Compound, Space group, Case, Functional, DOS within ~0.2 eV of EF [states/eV per atom], E(ε) − E(0) [meV atom⁻¹], Mean in-plane normal stress in the tension-positive convention [GPa]
Zn2AgZr3, P4/mmm, ε_biax = -1.6% in the (001) plane, r2SCAN+rVV10, 0.584, 2.026, -0.863